First-principles data

PBEsol+D3 gives an atomically thin sheet of InGaTe2 (parallel bilayer, Te-on-Te stacking) a computed E_g (direct) of 1.192 eV.

RPBE+D3 predicts that a sheet of Bi2Te3 (two layers, turned 180°, Te over Te) has a computed E_g (direct) of 1.139 eV.

HSE03 predicts that a sheet of CuI (two layers, turned 180°, I over I) has a computed E_g (direct) of 2.876 eV.

PBE+D3(BJ) predicts that an atomically thin sheet of SnZnTe2 has a computed E_g (direct) of 1.169 eV.

DFT-HSE06 gives an atomically thin sheet of MoSeTe a computed E_g (direct) of 1.856 eV.

PW91 predicts that an atomically thin sheet of Al2SeS (bilayer, 180° twist, Se on top of S) has a computed E_g (direct) of 2.532 eV.

DFT-HSE06 gives a sheet of MoSe2 (two layers, turned 180°, Se over Mo) a computed E_g (direct) of 2.088 eV.

HSE03 gives a sheet of SnSiCS a computed E_g (direct) of 1.374 eV.

r2SCAN+D3(BJ) gives an atomically thin sheet of BiSbSe3 (bilayer, 0° twist, Se over deeper-lying Se) a computed E_g (direct) of 0.657 eV.

HSE06@PBE gives an atomically thin sheet of WTe2 (parallel bilayer, Te-on-Te stacking) a computed E_g (direct) of 1.517 eV.

DFT-HSE06 gives an atomically thin sheet of GeSb2Se4 a computed E_g (direct) of 0.621 eV.

HSEsol gives a sheet of SnS2 (two layers, parallel, S over Sn) a computed E_g (direct) of 2.345 eV.

DFT-HSE06 gives a sheet of PtSSe (two layers, parallel, S over Pt) a computed E_g (direct) of 1.768 eV.

HSE06@PBE gives an atomically thin sheet of InGaS2 (bilayer, 0° twist, S at the hollow site) a computed E_g (direct) of 2.281 eV.

PBE0@PBE predicts that an atomically thin sheet of SnSSe (bilayer, 180° twist, Se on top of S) has a computed E_g (direct) of 2.515 eV.

DFT-r2SCAN predicts that a sheet of WSTe (two layers, parallel, S over W) has a computed E_g (direct) of 0.613 eV.

HSE03 gives an atomically thin sheet of PbI2 a computed E_g (direct) of 3.478 eV.

PBE0@PBE predicts that an atomically thin sheet of Sb2Se3 (bilayer, parallel stacking, Se over Sb) has a computed E_g (direct) of 1.072 eV.

DFT-HSE06 predicts that an atomically thin sheet of BiSbTe3 (parallel bilayer, Te-on-Te stacking) has a computed E_g (direct) of 1.112 eV.

PBE+D3(BJ) predicts that an atomically thin sheet of PtSe2 (bilayer, parallel stacking, Se over Pt) has a computed E_g (direct) of 1.101 eV.

MS2 predicts that an atomically thin sheet of MoS2 (bilayer, 180° twist, S above a hollow site) has a computed E_g (direct) of 1.750 eV.

DFT (LDA) predicts that an atomically thin sheet of Sb2Se2Te (bilayer, 180° twist, Se on top of Sb) has a computed E_g (direct) of 0.465 eV.

r2SCAN+D3(BJ) predicts that an atomically thin sheet of SnSe2 has a computed E_g (direct) of 1.460 eV.

HSE06+D3(BJ)-ATM predicts that an atomically thin sheet of HfSe2 (double layer, interlayer rotation 180°, Se–Se eclipsed across the interface) has a computed E_g (direct) of 2.221 eV.